Simulation summary

PBEsol predicts that CdZnO4 in No. 14 has a relative permittivity εr (electronic contribution, averaged over directions) of 4.443 and a static refractive index n(0) averaged over directions of 2.108. PBEsol+DMFT gives a (110)-oriented AlMn3Cr2 surface in No. 123 (d_slab = 5.9 Å) a largest long-lived d-shell local moment in the paramagnetic state of 2.438 Bohr magnetons and a maximum equal-time d-shell moment of 2.982 Bohr magnetons. PET-MAD-S 1.6 (machine-learned potential) predicts that Sn2Ge8SeS5Te4 in No. 38 has a volume per atom of 24.9 Å³/atom. TM gives a (001)-oriented Au2BaSiSe4 surface in No. 23 (d_slab = 8.2 Å) an electron affinity of 3.62 eV.